DFT results

HSE run on Ag₄CuIn in Amm2 finished: theoretical E_gap = 0.00 eV
r²SCAN+SOC run on AgCu₉ in Cmmm (remark: doubtful: it includes the strain energy of another functional's geometry) finished: formation enthalpy = 0.04 eV/atom
r²SCAN run on K2LiBO3 in C2, Zn substituting for B, 1 in 4 finished: theoretical largest eigenvalue gap in the neighborhood of the Fermi level = 3.440 eV, theoretical energy of the lowest unoccupied state relative to the highest occupied state = 0.302 eV
PET-OMat-S+D3(BJ) (machine-learned potential) run on Ba₃SrZr₂S₄Te₄ in Amm2 finished: Hill shear modulus = 21.14 GPa, E_VRH = 55.32 GPa, maximum zone-centre vibrational frequency of the computational cell = 426.4 1/cm, mixing energy relative to Ba₂ZrS₂Te₂ and Sr₂ZrS₂Te₂ in the I4/mmm structure = 3.060 meV atom⁻¹, Poisson's ratio (Hill) = 0.308, longitudinal acoustic velocity (polycrystalline average) = 3.851 km s⁻¹
SCAN run on Y₈Sn₅Bi in I4̄, neutral Y on the Sn site (Y_Sn) (site 2 of 2), 28-atom simulation cell finished: density of states N(E) averaged over approximately EF ± 0.4 eV = 0.729 states/eV per atom
GGA-PBEsol run on MnGa₂S₂Se₂ in P1, neutral Se on the S site (Se_S) (site 1 of 2), 35-atom host supercell, chemical potentials taken from the elemental phases finished: energy of formation = 0.29 eV
r²SCAN run on CdGaNO in Pca2₁, Hg on the Ga site (Hg_Ga), substituted fraction x = 1/8 finished: theoretical largest eigenvalue gap in the neighborhood of the Fermi level = 0.316 eV, theoretical energy of the lowest unoccupied state relative to the highest occupied state = 0.316 eV
HSE run on K2AgCoH6 in P-3m1 finished: formation enthalpy = -0.21 eV/atom
BEEF-vdW run on Nb2PtNi in P4/mmm, neutral Pt vacancy, 32-atom cell finished: density of states N(E) averaged over approximately EF ± 0.4 eV = 0.838 states/eV per atom
MACE-MPA-0 (machine-learned potential) run on Cd₂HgO₃ in R3̄m finished: formation enthalpy = -0.94 eV/atom
r²SCAN+rVV10 run on InMnVF₆ in P312, (112̄0) surface, film thickness 8.2 Å (remark: doubtful: the cells may differ in a second way, such as a distortion that only some of them made, so their differences needn't come from the stated change) finished: theoretical E_gap = 1.06 eV
r²SCAN+D3(BJ)-ATM run on TiW in R3, neutral H interstitial, 32-atom cell (remark: doubtful: the average over energy may be far from the value at the Fermi level itself, and can even change the other way) finished: density of states N(E) averaged over approximately EF ± 0.4 eV = 0.892 states/eV per atom